FeNi9Ga2 [P4/mmm] by r2SCAN → permittivity at 633 nm (ε1) -14, permittivity at 633 nm (ε2) 29